Calculated properties

MgIr8Al7 in Pm-3m was studied in r2SCAN, where its bulk modulus K equals 242 GPa.
scandium(III) sulfide in Immm was studied in r2SCAN, where its bulk modulus K equals 64 GPa.
Within r2SCAN+rVV10, Sb1 Te1 in P3̄m1 is found to have a bulk modulus K of 33 GPa.
CuSc₆N₄ (copper scandium nitride) in I4/mmm was studied in r2SCAN, where its bulk modulus K equals 152 GPa.
As1 Ga3 Li2 Te4 in Cmc2₁ was studied in r2SCAN+rVV10, where its bulk modulus K equals 37 GPa.
Within r2SCAN+rVV10, Cd2SiTe4 in I-4 is found to have a bulk modulus K of 33 GPa.
LiIn2 in Immm was studied in r2SCAN, where its bulk modulus K equals 39 GPa.
Within PBEsol, intermetallic MgPt in P4/mmm is found to have a bulk modulus K of 138 GPa.
Within r2SCAN+rVV10, Ge2 Te3 in R3̄ is found to have a bulk modulus K of 14 GPa.
Within r2SCAN, Ba9Sn5Br16 in R-3m is found to have a bulk modulus K of 29 GPa.
K2NiO2 in I4/mmm was studied in r2SCAN+U, where its bulk modulus K equals 34 GPa.
Within r2SCAN, K3MgP in P4/nmm is found to have a bulk modulus K of 9 GPa.